Formula, Space group, System, Functional, Remark, Principal ⁷Li hyperfine value (smallest in size) [MHz], Principal ⁷Li hyperfine value (middle in size) [MHz], Principal ⁷Li hyperfine value (largest in size) [MHz]
β-Ga2O3, C2/m, "Li on Ga's site next to Ti on Ga's site, charge +2, spin 3/2, on the Ga site with 4 O at a mean 1.84 Å and the Ga site with 6 O at a mean 2.00 Å, about Cs symmetry, nucleus: Li with 4 O at 1.84 to 1.93 Å, part of the defect, 1.93 Å from the atom with the most spin", hybrid DFT (HSE06), the ground state is unsure, -2.74, -2.82, -4.99
wurtzite GaN, P63mc, "F on N's site next to Li on Ga's site, charge +1, spin 1/2, about Cs symmetry, nucleus: Li with 3 N at 1.92 to 2.37 Å and 1 F at 2.07 Å, part of the defect, 2.37 Å from the atom with the most spin", hybrid DFT (HSE06), -, -1.08, -9.43, -9.78